Calculated properties

Cd<sub>2</sub>SSe [No. 156], Ag atom occupying a Cd lattice site (Ag<sub>Cd</sub>) (site 2 of 6), dopant: Ag, 5.56% by DFT-PBEsol (remark: doubtful: the moment doesn't fit the electron count, so bands are partly filled on this k-mesh) -> total magnetization of the cell 0.556 μB, largest atomic spin magnetic moment 0.082 μB